We ran PBEsol + Landauer transport on the Σ7 (41-50)[0001] symmetric tilt grain boundary in hcp Hf (remark: the same calculation in r2SCAN missed its lab check; may include another fault beside the boundary; a lower structure may exist; may depend on the cell's size; the boundary is a wide layer) and found that its specific resistance is 2.98 fΩ m², its mean electron reflection probability is 60.9 % and its Landauer conductance per area is 0.2045 ×10¹⁵ S/m². When the Σ19 (32-50) twin boundary in WC-type TaN is calculated with LAK + Landauer transport (remark: the same calculation in r2SCAN missed its lab check on pure metals' clean boundaries; a lower structure may exist; sensitive to the cell, as the crystal has few channels), the specific resistance is 2030 fΩ m², the mean electron reflection probability is 98.3 % and the Landauer conductance per area is 0.0004834 ×10¹⁵ S/m². When the hcp Ru(0001) / 4 atomic planes of bcc Nb(110) / hcp Ru(0001) junction (listed from the bottom up, matched at 11:9:11 surface cells, strained by up to 0.2%, each crystal's close-packed rows turned from the last one's by 5° then 5°) is calculated with PBEsol + Landauer transport (remark: the same calculation in r2SCAN missed its lab check on sharp joins of pure metals; an idealized interface), the specific resistance is 1.31 fΩ m², the mean electron reflection probability is 68.8 % and the Landauer conductance per area is 0.5245 ×10¹⁵ S/m². When the Rh(111)/Nb(110)/Rh(111) heterostructure (fcc/bcc/fcc, 4 atomic planes of Nb) (layers named in order from the bottom, domain matching 11:9:11 in surface cells, strain within 0.4%, close-packed rows offset in azimuth by 5° then 5° relative to the preceding layer, two leads crystallographically aligned) is calculated with LAK + Landauer transport (remark: the same calculation in r2SCAN missed its lab check on sharp joins of pure metals; an idealized interface), the specific resistance is 1.50 fΩ m², the mean electron reflection probability is 76.9 % and the Landauer conductance per area is 0.5143 ×10¹⁵ S/m².